DFT results

| Compound | Symmetry | System | Theory | Remark | Formation energy [eV] |
|---|---|---|---|---|---|
| Cd5Se2Te3 | Cm | neutral point defect Cd_Te (site 3 of 3), 30-atom host supercell, chemical potentials taken from the elemental phases | LDA | doubtful: it includes the strain energy of another functional's geometry | 3.0 |
| Hf3Ti2Se6Te4 | P3m1 | neutral Hf vacancy (site 3 of 3), 45-atom cell, from the pure elements | PBE+D3(BJ) | - | 4.4 |
| Sr2Cu2SiGe | Pmm2 | neutral point defect Si_i, 24-atom host supercell, chemical potentials taken from the elemental phases | PET-MAD-S 1.6 (machine-learned potential) | - | 0.7 |
| zirconium silicon sulfide | Cmme | neutral point defect V_Zr, in-plane strain: +1.6% biaxial, plane: (110), cell size: 24 atoms, μi = μi(pure element) | MACE-MPA-0 (machine-learned potential) | - | 4.2 |
| Li2TaNbO6 | R3 | neutral point defect V_Li (site 2 of 2), 40-atom host supercell, chemical potentials taken from the elemental phases | SCAN | doubtful: it includes the strain energy of another functional's geometry | 5.6 |
| In2GaAlN4 | P3m1 | neutral point defect V_N (next to 3 Al and 1 Ga), 32-atom host supercell, chemical potentials taken from the elemental phases | PBEsol | doubtful: it includes the strain energy of another functional's geometry | 4.5 |
| HfTaS3Se | P3m1 | neutral H interstitial, 24-atom cell, from the pure elements | PBE+D3(BJ) | - | 0.3 |
| Pt2AgZn | Pmmm | neutral point defect V_Zn, 32-atom supercell at +1% (100) epitaxial strain ({100} in tetragonal indexing), pure-element chemical potentials | r2SCAN | doubtful: it includes the strain energy of another functional's geometry | 2.4 |
| NbW3S2Se6 | P1 | neutral point defect V_W (site 1 of 3), 24-atom host supercell, chemical potentials taken from the elemental phases | r2SCAN | doubtful: it includes the strain energy of another functional's geometry | 4.8 |
| Mg3SeTe2 | I-4m2 | neutral Mg vacancy (next to 2 Se and 2 Te), 30-atom cell, from the pure elements | PBE+D4 | doubtful: it includes the strain energy of another functional's geometry | 4.3 |
| TiTaCN | R3m | neutral point defect V_Ta, 28-atom host supercell, chemical potentials taken from the elemental phases | PBE | - | 2.7 |
| rock-salt PbSe | Fm-3m | neutral Se-on-Pb antisite, 32-atom cell, Pb-rich | PBE | - | 3.8 |
| Sc3AlN4 | C2/m | neutral point defect Sc_Al, 32-atom host supercell, chemical potentials taken from the elemental phases | PBEsol | - | -1.8 |
| Sb2SeTe2 | P1 | neutral point defect Te_Sb (site 1 of 4), 30-atom host supercell, chemical potentials taken from the elemental phases | rev-vdW-DF2 | doubtful: it includes the strain energy of another functional's geometry | 0.9 |
| carborundum | Amm2 | neutral point defect V_C (next to 2 C), (001) biaxial strain ε = +3% (indexed on the ordered structure), 32-atom cell, Si-rich limit | PW91 | doubtful: it includes the strain energy of another functional's geometry | 1.9 |
| Si2CGe | Cm | neutral point defect V_Si (site 6 of 6), 24-atom host supercell, chemical potentials taken from the elemental phases | PET-OMat-S (machine-learned potential) | - | 1.4 |